compound; space group; system; theory; result
YZrZn2; -; thin film exposing the (110) face, about 7 Å thick (on the ordered crystal's own axes), with La for the outermost Y; HSE06 hybrid DFT; electronic DOS in a window of about ±0.2 eV centered on the Fermi energy 0.714 states/eV per atom
AgCu3; R-3m; -; AM05; electronic DOS in a window of about ±0.2 eV centered on the Fermi energy 0.284 states/eV per atom
TiNi4Au; F-43m; neutral Ni vacancy, 24-atom cell; r2SCAN-L; electronic DOS in a window of about ±0.4 eV centered on the Fermi energy 0.874 states/eV per atom
(10-10) Mo3Co3Al2 surface; R32; 6.0 Å film; HSE12s; work function φ 4.42 eV